Computed values

1. Ge [Fd-3m], sheared along [100] on (001), cell otherwise free to relax: r²SCAN distance between the Ge-Ge neighbours that the load stretches most (at 17.5% shear strain) 2.543 Å, distance between the Ge-Ge neighbours that the load stretches most (at 21% shear strain) 2.557 Å, distance between the Ge-Ge neighbours that the load stretches most (at 23.6% shear strain) 2.564 Å, distance between the Ge-Ge neighbours that the load stretches most (at 24.5% shear strain) 2.565 Å, distance between the Ge-Ge neighbours that the load stretches most (at 26.2% shear strain) 2.567 Å, distance between the Ge-Ge neighbours that the load stretches most (at 28% shear strain) 2.567 Å